{"compound": "zinc-blende SiGe", "space_group": "F-43m", "system": "S on Si's site, an ordered alloy, charge 0, Td symmetry", "method": "RPBE at r2SCAN's lattice", "remark": "the cell may be too small; may depend on the cell's size and k-points", "interatomic distance d_S–Ge from the defect S, averaged over 4 adjacent Ge atoms [angstrom]": 2.521}